DFT results

Task: estimate the rev-vdW-DF2//r2SCAN+rVV10 result for the reaction HF(g) → HF(surface, split or whole) on reconstructed, initially bare β-Ga$_{2}$O$_{3}$(010) surface with 10.2 HF/nm² adsorbed (1.37 nm² surface cell) (remark: not checked against measurements; a rebuilt layer, which a real surface needn't reach).
Answer: mean differential reaction energy over the range from zero to this coverage -1.48 eV and interval-averaged reaction energy (coverage from 7.3/nm² to the current coverage) -1.17 eV

Q: What does rev-vdW-DF2 give for atomic hydrogen adsorbed on CoAl(110) exposing both Al and Co atoms?
A: The d$_{min}$(H–Co), adsorbate H to surface Co is 1.69 Å.

Task: estimate the rev-vdW-DF2 result for CH$_{3}$C(O)$_{2}$CHC(CH$_{3}$)O* → CH$_{3}$C(O)$_{2}$CHC(CH$_{2}$)O* + H* on Mo(111) (remark: this method missed its lab check).
Answer: activation energy from the adsorbed reactant 0.19 eV

Q: What does a collision-limit estimate on r2SCAN-D4//PBE0-D3(BJ) with Lindemann falloff give for the gas-phase reaction (CH3)3CNH2 → CH3C(CH3)NH2 + CH3 (remark: not checked against measurements)?
A: The log10 of an upper bound on the rate constant in s⁻¹ at 300 °C, in 100 Pa of N$_{2}$ is -8.0.

Task: estimate the PBEsol + defect scattering theory result for OsAl in Pm-3m (remark: not checked against measurements; spin-orbit coupling would change it).
Answer: residual resistivity per at.% excess Al in the dilute limit, with Al_Os antisite defects 7.69 μΩ-cm

Task: estimate the RPBE result for Pd$_{2}$Be in I4/mmm (remark: not checked against measurements).
Answer: ρ₀λ product along a (constant mean free path approximation) 8.91 ×10⁻¹⁶ Ω m², (ρ₀λ)_c, constant mean free path 10.3 ×10⁻¹⁶ Ω m² and direction-averaged ρ₀λ product (constant mean free path approximation) 9.34 ×10⁻¹⁶ Ω m²

Q: What does harmonic transition-state theory on optB88-vdW//rev-vdW-DF2 give for the reaction Rh(acac)(CO)2* → Rh(CH3C(O)CHC(CH2)O)(CO)2* + H* on Rh(211) (acac: acetylacetonate) (remark: the same calculation in rev-vdW-DF2 missed its lab check on barriers)?
A: The log10 of the forward rate coefficient in s⁻¹ at 200 °C is 6.5, the log10 of the forward rate coefficient in s⁻¹ at 300 °C is 7.5, the log10 of the forward rate coefficient in s⁻¹ at 400 °C is 8.2, the log10 of the backward rate constant in site⁻¹ s⁻¹ at 300 °C and unit coverages is 5.7 and the log10 of the reactive uptake coefficient per gas-surface collision at T = 300 °C is 0.0.

Task: estimate the HSE06 result for a Si dangling bond (backed by two O and one Si) near the interface of SiO2 on Si0.75Ge0.25(110) strained to Si (1.4 Å into the amorphous SiO2 from interface 1, total charge 0, reaction: Si-H + H′2 → Si-H′ + HH′) (remark: one path at one site in one model; this method missed its lab check).
Answer: energy barrier from the initial state to the transition state 1.98 eV, reverse energy barrier 2.41 eV and reaction energy ΔE$_{r}$ (E$_{FS}$ − E$_{IS}$) -0.43 eV

Task: estimate the PBEsol result for the band of the wag of BH2 bonded to Si (one mode per cell) at the reacting site after the step BH3(g) → BH2* + H* (at two bonded surface atoms (bare Si and bare Si)) on otherwise H-covered Si(110) (1.3 nm² cell) (remark: not checked against measurements; the product may have lower forms; rough, from few k-points).
Answer: total in-plane IR intensity per cell (both components added) 17 km/mol

Q: What does HSE06-D3(BJ)//r2SCAN+rVV10 give for the reaction Ni* + 2 Cl* + C2H6(g) → Ni vacancy + NiCl(C2H5)(g) + HCl(g) at a top Ni atom (originally bonded to 5 Cl) on NiCl$_{2}$ (10$\bar{1}$4) (1.44 nm² surface cell) (remark: r2SCAN+rVV10 missed its lab check on which materials etch; another spin state is close in energy)?
A: The energy change of the overall reaction per etched atom is 5.20 eV.

Task: estimate the LAK on r2SCAN geometries result for a Ga atom (bonded to 4 O; 3.86 Å from the defect) at interstitial H (charge -1; as a hydroxyl; nearest metals Ga at 2.3 Å, Zn at 2.5 Å, Ga at 2.8 Å, Zn at 2.8 Å and Ga at 2.9 Å) in amorphous mixed oxide of indium, gallium and zinc in the atomic proportions 1:3:2 (remark: such values missed their lab check; a learned potential made the glass; metals trap two of the electrons, and in HSE06 such forms are almost never as stable as charge +1).
Answer: nuclear quadrupole coupling constant C_Q of ⁷¹Ga 15.5 MHz

Q: What does scalar-relativistic CCSD(T) give for a free pair of neutral scandium and nickel atoms (pair energy minus the sum of the isolated-atom energies, lowest state found) (remark: not checked against measurements)?
A: The interatomic potential at 1.2 Å is 20.12 eV, the interatomic potential at 1.3 Å is 10.68 eV, the interatomic potential at 1.4 Å is 5.041 eV, the interatomic potential at 1.5 Å is 1.756 eV, the interatomic potential at 1.6 Å is -0.139 eV and the interatomic potential at 1.8 Å is -1.810 eV.

Task: estimate the PBE0-D3(BJ)/SMD//B3LYP-D4 result for the wet-etch reaction in which aqueous HF$_{2}$⁻ breaks the Si-Si bond of silicon modeled as a SiH(OH)$_{2}$-SiH$_{3}$ cluster (3 additional explicit H₂O, etchant at 1 mol L⁻¹, associative reaction path) (remark: this method missed its lab check).
Answer: Gibbs free energy of activation ΔG‡ at 25 °C for the greatest climb from the reactants or any previously reached minimum 57.7 kJ mol⁻¹ and log10(k$_{Eyring}$/s⁻¹) per bond at 25 °C with 1 mol/L etchant 2.7

Q: What does CCSD(T)//ωB97X-D3(BJ) give for the gas-phase dissociative ionization e⁻ + Y(OH)2 → Y(OH)⁺ + OH + 2 e⁻ (remark: not checked against measurements)?
A: The 0 K thermochemical threshold energy is 11.10 eV.

Q: What does PBEsol give for zirconium tritelluride in P2$_{1}$/m (r2SCAN-optimized geometry with lattice parameters b < a < c) (remark: without dispersion, so weakly bound layers or chains may lie too far apart)?
A: The ρλ product (constant mean free path, from the direction-averaged conductivity) is 35.0 ×10⁻¹⁶ Ω m².

Q: What does B2GP-PLYP-D3(BJ)//ωB97X-D3(BJ) give for the NO⁺ + Co(CO)$_{3}$ + 2e⁻ fragmentation channel of gas-phase Co(CO)$_{3}$(NO) under electron impact (remark: not checked against measurements; spin-contaminated)?
A: The 0 K thermochemical threshold energy is 11.19 eV.

Q: What does LAK on r2SCAN geometries give for the β polymorph of Ga$_{2}$O$_{3}$ (C2/m) with 9.5×10²⁰ tantalum atoms per cm³ in place of 2.5% of its gallium atoms (periodically repeated neutral dopants, site with 6 O neighbors, r2SCAN lattice constants of the pristine host, no SOC) (remark: the same calculation in HSE06 missed its lab check)?
A: The theoretical change in E$_{g}$ on adding as many electrons to the undoped host in jellium is -0.005 eV, the absorption-edge blueshift for the pristine host with as many added electrons and a uniform compensating background is 1.024 eV, the optical effective mass of the undoped host with the same number of electrons added in a jellium background is 0.427 mₑ and the unscreened plasma energy ħω_p of the undoped host at the same electron density in jellium is 1.75 eV.

Q: What does r2SCAN with a full core hole give for the mean spectrum of 8 random O atoms in InGaZnO$_{4}$ in the amorphous phase (defect-free, melt-quenched sample 1, broadened by 1 eV, energy scale aligned to the experimental peak of ZnO) (remark: such values missed their lab check; a learned potential made the glass)?
A: The O K-edge absorption threshold (taken at a cross-section of 0.25 Mb) is 532.03 eV, the normalized first moment of the O K-edge XAS spectrum over 528–548 eV is 538.51 eV and the O K-edge NEXAFS peak energy (sole peak) is 533.9 eV.

Task: estimate the PBEsol on rescaled r2SCAN geometries result for a free-standing 0.78 nm thick (001) film of MoSi2 in I4/mmm (6 atomic layers, both faces Si-terminated and cut 1.29 Å above the next Mo layer, with 9.7 N atoms/nm² adsorbed in an ordered layer on the top face, 300 K, current along [110]) (remark: not checked against measurements; for the clean film: very sensitive to the Fermi level).
Answer: fraction of the adsorbate-free film's ballistic conductance along the same lattice direction 1.51

Q: What does HSE06-D3(BJ)//r2SCAN+rVV10 give for the reaction Hf* + WF6(g) → [1 W in Hf's place, with 2 F adsorbed]* + HfF4(g) at a top Hf atom (originally bonded to 6 O) on bare monoclinic HfO2(-111) (1.31 nm² cell) (remark: not checked against measurements)?
A: The conversion reaction energy is -1.64 eV.

Task: estimate the HSE06-D3(BJ)//r2SCAN+rVV10 with a CCSD(T) cluster correction result for the etch step (*O)3Si(OCH3) + HF(g) → (*O)2SiF(OCH3) + *OH (HF breaking the Si-O back bond) on α-cristobalite SiO$_{2}$(101) slab terminated by 4.9 single Si–OH groups per nm² of surface (1.63 nm² surface cell) (remark: r2SCAN+rVV10 missed its lab check on barriers).
Answer: barrier height ΔE‡ above the adsorbed pre-reaction complex 1.76 eV, transition state energy E$_{TS}$ referenced to the free reactants 1.10 eV and reverse activation barrier 0.71 eV

Q: What does RPBE give for interstitial O at the asymmetric 104° grain boundary (2 -3 5)/(-1 0 -1) in MnP-type NiSi (site ranked 141 of 156 from the most stable by a learned potential, 0.79 solute atoms per nm²) (remark: not checked against measurements; may depend on the cell's size)?
A: The segregation energy ΔE$_{seg}$ from the energetically preferred site in bulk NiSi (negative = attractive) is -0.21 eV.

Task: estimate the PBE0-D3(BJ)/SMD//B3LYP-D4 with no outer waters result for the binding of C$_{10}$H$_{8}$N$_{2}$ to [Ru(H$_{2}$O)$_{6}$]³⁺ in water to give [Ru(C$_{10}$H$_{8}$N$_{2}$)(H$_{2}$O)$_{4}$]³⁺ and 2 H$_{2}$O (ligand, in any protonation state: 2,2′-bipyridine) (remark: the same calculation in ωB97M-V/SMD missed its lab check; the method's mean absolute error on like measurements is 8.8 log units).
Answer: binding constant expressed as log10 K at 25 °C 29.4

Q: What does scalar-relativistic PBE0 give for a free pair of neutral cadmium and rhenium atoms (pair energy minus the sum of the isolated-atom energies, lowest state found) (remark: not checked against measurements)?
A: The interatomic potential at 0.9 Å is 430.9 eV and the interatomic potential at 1 Å is 267.6 eV.

Task: estimate the ωB97M-V//ωB97X-D3(BJ) result for gaseous Ir(HCOO)F5 (remark: the doublet is spin-contaminated, so the true gap may be twice this; strong spin-orbit coupling is left out).
Answer: energy of the doublet relative to the quartet 30.4 kJ/mol

Q: What does HSE06 give for Ti$_{2}$GaC MAX phase (r2SCAN-relaxed structure)?
A: The average carrier speed at the Fermi level is 6.39 ×10⁵ m/s.

Task: estimate the transition-state theory on rev-vdW-DF2//r2SCAN+rVV10 result for the reaction [C4H10O3P]* + Ru(PhEt)(Et-chd) → [C4H10O3P]Ru(PhEt)* + Et-chd (Ru(PhEt)(Et-chd) = (1-ethyl-1,4-cyclohexadiene)(ethylbenzene)ruthenium) at a full inhibitor layer of butylphosphonic acid (bound by BuPO3H2 → PC4H10O3* + ½ H2; 5.6 per nm²) on TiN (100), bare (10 Pa gas pressure, 1.78 nm² cell) (remark: not checked against measurements; from a constrained structure, not a true saddle; its electronic state is in doubt; with estimated vibrations).
Answer: k$_{B}$ T² d ln k/dT for the reaction from the adsorbed state at 250 °C 9.14 eV and log k (base 10, k in s⁻¹) for the surface reaction from the adsorbed state at 250 °C -74.1

Q: What does HSE06 (partly with r2SCAN force constants) + T-matrix and Boltzmann transport give for Be incorporated on the Si sublattice (Be$_{Si}$) in 4H-silicon carbide (polytype 4H, site Si_h, q = -2, N$_{def}$ = 1E20 cm^-3, carrier scattering excluded) (remark: the same calculation in r2SCAN missed its lab check on dopants that give free carriers; the defect's scattering is probably a little low; the change in the bonds probably reaches beyond the atoms calculated)?
A: The average phonon-defect scattering rate at 2 THz due to force-constant changes only is 0.028 ns⁻¹, the average phonon-defect scattering rate at 3 THz due to force-constant changes only is 0.15 ns⁻¹, the average phonon-defect scattering rate at 4 THz due to force-constant changes only is 0.54 ns⁻¹, the average phonon-defect scattering rate at 6 THz due to force-constant changes only is 4.6 ns⁻¹, the average phonon-defect scattering rate at 8 THz due to force-constant changes only is 51 ns⁻¹ and the average phonon-defect scattering rate at 12 THz due to force-constant changes only is 88 ns⁻¹.

Task: estimate the r2SCAN+rVV10 result for the layered hexagonal polymorph of Al$_{0.67}$Sc$_{0.33}$N (kept unbuckled) with magnesium on 6.25% of the metal sites and 2.08% of the nitrogen sites vacant for charge balance (fully relaxed, single Al$_{29}$Sc$_{16}$Mg$_{3}$N$_{47}$ SQS).
Answer: effective coordination number of aluminum 4.5, mean Al bond length 1.978 Å, effective coordination number of scandium 4.7, mean Sc bond length 2.104 Å, effective coordination number of magnesium 4.2 and mean Mg bond length 2.075 Å

Q: What does ωB97M-V//ωB97X-D3(BJ) give for the gas-phase reaction e + InF$_{3}$ → InF$_{2}$ + F⁺ + 2e (remark: not checked against measurements)?
A: The 0 K thermochemical threshold energy is 21.78 eV.

Q: What does LDA give for vacancy-compensated Gd-doped Hf$_{0.5}$Zr$_{0.5}$O$_{2}$ (monoclinic, P21/c) with 6.25% Gd on cation sites and 1.56% vacancies on O sites (in-plane cell vectors of the polar phase's (001) plane scaled by +2% biaxial strain, own orientation of lowest energy, one special quasi-random Hf$_{15}$Zr$_{15}$Gd$_{2}$O$_{63}$ cell) (remark: not checked against measurements)?
A: The direction-averaged clamped-strain static permittivity is 18.1, the clamped out-of-plane static permittivity, with the long and twofold axes both in the film plane is 20.4, the mean electronic dielectric constant is 5.04, the minimum principal static dielectric constant (clamped, constant strain) is 15.6, the median principal value of the static relative permittivity tensor, constant strain is 18.3 and the largest principal static dielectric constant at fixed strain is 20.4.

Q: What does ωB97M-V//ωB97X-D3(BJ) give for the gas-phase addition pathway from MoO$_{2}$I$_{2}$ + NH$_{3}$ to Mo(NH$_{2}$O)(OH)I$_{2}$ (remark: not checked against measurements; part of the path wasn't followed, so the barrier may be higher)?
A: The enthalpy change from the isolated reactants to the transition state of step 1 of 2 on the S = 1 surface at 298 K is 256.7 kJ mol⁻¹.